{"formula": "Ta₃HfC₂N₂", "sg": "No. 123", "xc": "PBEsol", "calculated bandgap energy [eV]": 0.00}
{"formula": "Cu₃Li₄Ge₂C₆", "sg": "No. 143", "xc": "r2SCAN", "calculated bandgap energy [eV]": 0.00}
{"formula": "HgCaO₂", "sg": "No. 166", "xc": "HSE06", "calculated bandgap energy [eV]": 3.84}
{"formula": "sodalite-type Mg₄P₆N₁₂S", "xc": "r2SCAN", "calculated bandgap energy [eV]": 5.54}
{"formula": "K₂SnSi₃O₉·H₂O", "sg": "No. 19", "xc": "HSE06", "calculated bandgap energy [eV]": 6.04}
{"formula": "NbBa₂Li₃N₄", "sg": "No. 58", "xc": "HSE06", "calculated bandgap energy [eV]": 2.27}
{"formula": "Al₅Ga₅Sb₈As₂", "sg": "No. 3", "xc": "r2SCANh", "calculated bandgap energy [eV]": 1.55}
{"formula": "In₄S₅", "sg": "No. 166", "xc": "r2SCAN+rVV10", "calculated bandgap energy [eV]": 0.00, "experimental value": "In4S5 (phase not stated): band gap = 0.9 eV (single crystal, 293 K, p-type, from half-maximum of long-wavelength photoresponse edge, photoconductivity spectral edge)"}
{"formula": "MgLaAsO", "sg": "No. 129", "xc": "HSE06", "calculated bandgap energy [eV]": 1.95}
{"formula": "PdCaO₃", "sg": "No. 63", "xc": "HSE06", "calculated bandgap energy [eV]": 2.50}
{"formula": "PHF₄", "sg": "No. 57", "xc": "HSE06", "calculated bandgap energy [eV]": 9.62}
{"formula": "MnCuF₆", "sg": "No. 2", "xc": "r2SCAN+U", "calculated bandgap energy [eV]": 2.18}
{"formula": "ordered Ta₀.₂₅Nb₀.₇₅N", "sg": "No. 187", "xc": "HSE06", "calculated bandgap energy [eV]": 0.00}
{"formula": "BiSnCs", "sg": "No. 44", "xc": "r2SCAN", "calculated bandgap energy [eV]": 0.86}
{"formula": "Ag2TiS3", "sg": "P31m", "xc": "HSE06", "calculated bandgap energy [eV]": 1.37}
{"formula": "Hf2Nb9Tc", "sg": "P4/mmm", "xc": "r2SCAN", "calculated bandgap energy [eV]": 0.00}
{"formula": "alpha-P₃N₅", "sg": "No. 15", "xc": "HSE06", "calculated bandgap energy [eV]": 5.06, "experimental value": "P3N5 (amorphous): optical gap = 5.1 eV (film, approximate value)"}
{"formula": "ordered Hg₀.₅Cd₀.₅Sb", "sg": "No. 19", "xc": "HSE06", "calculated bandgap energy [eV]": 0.26}
{"formula": "half-Heusler SnCoTa", "xc": "r2SCAN", "calculated bandgap energy [eV]": 1.21}
{"formula": "Bi₂CaBa₂", "sg": "No. 36", "xc": "G0W0 with spin-orbit coupling", "calculated bandgap energy [eV]": 1.34}
{"formula": "ordered CdSb₀.₂₅P₀.₇₅", "sg": "No. 7", "xc": "HSE06", "calculated bandgap energy [eV]": 0.87}
{"formula": "AlSi4C4N", "sg": "P3m1", "xc": "HSE06", "calculated bandgap energy [eV]": 2.43}
{"formula": "ZrPtCd2", "sg": "Fm-3m", "xc": "HSE06", "calculated bandgap energy [eV]": 0.00}
{"formula": "CuKTe₄", "sg": "No. 19", "xc": "r2SCAN", "calculated bandgap energy [eV]": 0.70}